rev-vdW-DF2 predicts that diffusion of the Sc self-interstitial along the coincidence interface of Al3Sc(111) with two sheets of graphene (near-coincidence match of 3:16 surface cells, in-plane rotation 30°, misfit accommodated by straining graphene 1.8% and 1.8%) (remark: the same calculation in r2SCAN missed its lab check; an idealized interface; the defect's lowest form includes an antisite, and might come apart; a path might leave an antisite behind) has a migration barrier along the easiest direction, referenced to bulk of 0.01 eV and a migration barrier in the easiest direction minus the bulk's, plus the segregation energy of -3.69 eV. DFT-r2SCAN predicts that an O atom (bonded to 2 In and 2 Zn at 1.94 to 2.37 Å) in a-InGaZnO (In:Ga:Zn = 5:1:3) (defect-free, melt-quenched sample 4) (remark: such values missed their lab check; a learned potential made the glass) has a ¹⁷O NMR quadrupolar coupling parameter C_Q of 2.37 MHz and a ηQ of 0.61. DFT-r2SCAN predicts that polar orthorhombic (Pca2_1) ZrO2, Gd on 3.12% of cation sites, Sc on 3.12% of cation sites, compensating O vacancies on 1.56% of O sites (stress-free cell, one SQS of composition Zr30GdScO63, uniform +P to -P reversal, polar ↔ spacer layers) (remark: the same calculation in r2SCAN+rVV10 missed its lab check; real films switch at far lower fields) has an ideal coercive field from the steepest point of the switching energy profile, forward of 8.4 MV/cm and an Ec,int from the path's maximum slope, backward direction of 5.7 MV/cm. PBEsol on r2SCAN geometries predicts that shear displacement of 1/6[11-2] across the (111) slip plane in platinum (Pt) in Fm-3m (biaxially compressed by 2% in the plane) (remark: not checked against measurements) has a generalized stacking fault energy (GSFE) at the end of the slip path, relaxed only normal to the fault plane of 240 mJ/m².